DFT results

Task: estimate the r2SCAN meta-GGA result for BaOs2Si2 in I4/mmm.
Answer: density 9.30 g/cm³, cohesive energy 5.99 eV/atom and states at Fermi level 0.39 per eV per atom

Task: estimate the r2SCAN meta-GGA result for Ba$_{5}$Cd$_{4}$Zn$_{6}$O$_{15}$ in Immm.
Answer: density 6.81 g/cm³, energy above competing phases 34 meV/atom and cohesive energy 4.12 eV/atom

Task: estimate the r2SCAN meta-GGA result for Y$_{2}$O$_{2}$Se in P-3m1.
Answer: density 5.54 g/cm³, energy above competing phases -86 meV/atom and cohesive energy 6.70 eV/atom

Q: What does r2SCAN+rVV10 give for LiBa$_{2}$LuSi$_{2}$ in Pccm?
A: The density is 4.83 g/cm³, the energy above competing phases is 21 meV/atom, the cohesive energy is 3.91 eV/atom and the states at Fermi level is 0.03 per eV per atom.

Q: What does r2SCAN meta-GGA give for tetragonal KBiF4 in No. 123?
A: The density is 5.48 g/cm³, the energy above competing phases is 23 meV/atom and the cohesive energy is 3.88 eV/atom.

Q: What does r2SCAN meta-GGA give for Hf$_{3}$Nb$_{2}$Ga$_{3}$ in P6$_{3}$/mcm?
A: The density is 10.52 g/cm³, the energy above competing phases is -59 meV/atom, the cohesive energy is 5.59 eV/atom and the states at Fermi level is 0.36 per eV per atom.

Task: estimate the r2SCAN meta-GGA result for MoGa$_{4}$ in Im-3m.
Answer: density 6.26 g/cm³, cohesive energy 3.57 eV/atom and states at Fermi level 0.04 per eV per atom

Q: What does r2SCAN meta-GGA give for Sc2Rh3Si5 in C2/c?
A: The density is 5.82 g/cm³, the energy above competing phases is 12 meV/atom, the cohesive energy is 5.69 eV/atom and the states at Fermi level is 0.34 per eV per atom.

Task: estimate the r2SCAN meta-GGA result for K$_{2}$SiTe$_{3}$ in C2/m.
Answer: density 3.45 g/cm³, energy above competing phases 18 meV/atom and cohesive energy 2.98 eV/atom

Q: What does r2SCAN meta-GGA give for ThTe in Fm-3m?
A: The density is 9.46 g/cm³, the cohesive energy is 5.27 eV/atom and the states at Fermi level is 0.811 per eV per atom.
When ThTe (CsCl type, Pm-3m) is measured, the density is 10.65 g/cm³ (X-ray density).

Q: What does r2SCAN meta-GGA give for Lu$_{3}$Y$_{2}$Pt$_{2}$Pb in I-42m?
A: The density is 10.75 g/cm³, the energy above competing phases is 55 meV/atom, the cohesive energy is 5.38 eV/atom and the states at Fermi level is 0.89 per eV per atom.

Q: What does r2SCAN meta-GGA give for CuGa in P6/mmm?
A: The density is 7.36 g/cm³, the energy above competing phases is 17 meV/atom, the cohesive energy is 3.45 eV/atom and the states at Fermi level is 0.29 per eV per atom.

Q: What does r2SCAN meta-GGA give for BaAuSn in Imm2?
A: The density is 8.53 g/cm³, the energy above competing phases is -23 meV/atom, the cohesive energy is 3.71 eV/atom and the states at Fermi level is 0.27 per eV per atom.

Q: What does r2SCAN meta-GGA give for β-GaO(OH)?
A: The density is 5.41 g/cm³, the energy above competing phases is 14 meV/atom and the cohesive energy is 4.42 eV/atom.
In experiments on GaO(OH) (orthorhombic, Pnma), the density is 5.23 g/cm³ (298 K).

Q: What does DFT (PBE) give for LiPtAl$_{2}$ in Fm-3m?
A: The density is 7.53 g/cm³, the energy above competing phases is -114 meV/atom, the cohesive energy is 4.32 eV/atom and the states at Fermi level is 0.25 per eV per atom.

Task: estimate the r2SCAN+rVV10 result for CaBeZnAs2 in P-3m1.
Answer: density 4.60 g/cm³, energy above competing phases 23 meV/atom and cohesive energy 3.54 eV/atom

Q: What does r2SCAN meta-GGA give for KPb$_{4}$LaF$_{12}$ in C2/m?
A: The density is 6.57 g/cm³ and the cohesive energy is 4.52 eV/atom.

Task: estimate the r2SCAN meta-GGA result for Rb2Pt3Tl5 in Fmmm.
Answer: density 10.08 g/cm³, energy above competing phases 7 meV/atom, cohesive energy 3.12 eV/atom and states at Fermi level 0.30 per eV per atom

Task: estimate the r2SCAN meta-GGA result for ThB$_{6}$ in Pm-3m.
Answer: density 7.11 g/cm³, energy above competing phases -31 meV/atom, cohesive energy 6.68 eV/atom and states at Fermi level 0.20 per eV per atom
Measurements on it find a density of 7.1 g/cm³ (given as specific gravity) and a cohesive energy of 6.26 eV per atom (cubic, atomization energy from thermochemical data at 298 K).

Task: estimate the r2SCAN meta-GGA result for CaLu2O4 in Fd-3m.
Answer: density 7.20 g/cm³, energy above competing phases 36 meV/atom and cohesive energy 6.80 eV/atom
In experiments on CaLu2O4 (CaFe2O4 type, Pnma), the density is 8.09 g/cm³ (single crystal, X-ray diffraction).

Q: What does r2SCAN meta-GGA give for CaRu$_{3}$B$_{2}$ in P6/mmm?
A: The density is 7.66 g/cm³, the energy above competing phases is 59 meV/atom, the cohesive energy is 5.84 eV/atom and the states at Fermi level is 0.68 per eV per atom.

Task: estimate the r2SCAN+rVV10 result for chalcopyrite AgInTe$_{2}$.
Answer: density 5.93 g/cm³, energy above competing phases -20 meV/atom and cohesive energy 3.03 eV/atom
Experimentally, it has a density of 6.12 g/cm³ (chalcopyrite, X-ray) and a cohesive energy of 2.68 eV per atom (mass spectrometry).

Task: estimate the r2SCAN meta-GGA result for Hg3Cd in P63/m.
Answer: density 11.80 g/cm³, cohesive energy 0.59 eV/atom and states at Fermi level 0.299 per eV per atom

Q: What does r2SCAN+rVV10 give for ThRhGe$_{3}$ in I4mm?
A: The density is 9.56 g/cm³, the energy above competing phases is 23 meV/atom, the cohesive energy is 5.59 eV/atom and the states at Fermi level is 0.29 per eV per atom.